DFT results

Within transition-state theory on r2SCAN+rVV10, bis(ethylcyclopentadienyl)ruthenium adsorbed on a full inhibitor layer of imidazole (bound by imidazole → C3H3N2* + ½ H2; 4.4 per nm²), less one molecule per cell, on Ru(0001) (clean surface) (1.57 nm² supercell, gas pressure 10 Pa) (remark: not checked against measurements; with estimated vibrations) is found to have a log10 θ_mol,eq (fractional, non-reactive) at 250 °C of -5.1. Within transition-state theory on r2SCAN+rVV10, the reaction [C4H9S]* + Hf(NMe2)4 → NMe2* + [C4H9S]Hf(NMe2)3 (Hf(NMe2)4 = tetrakis(dimethylamido)hafnium) at a full inhibitor layer of butanethiol (bound by BuSH → C4H9S* + H*; 0.8 per nm²) on bare amorphous HfO₂ surface (1.19 nm² supercell, gas pressure 10 Pa) (remark: not checked against measurements; in the adsorbed product the ligand only bridges to the surface; no saddle was found; one patch of a glass that a learned potential made; the products lie above the transition state; with estimated vibrations) is found to have a log10(net TOF / s⁻¹) at 150 °C, without competing reactions of -17.6, a log10(net TOF / s⁻¹) at 250 °C, without competing reactions of -10.0 and a log10(net TOF / s⁻¹) at 350 °C, without competing reactions of -4.8.